GeTiCSn in No. 25, -0.5% (001) biaxial strain / PET-OMAD-S (machine-learned potential) / elastic strain energy 0.161 meV atom⁻¹ / half-trace of the in-plane stress tensor (compression negative) -0.257 GPa
tetragonal strontium acetylide in No. 139, +1% [001] uniaxial strain / PBEsol / elastic strain energy 0.936 meV atom⁻¹ / σ (uniaxial, tension positive) 1.779 GPa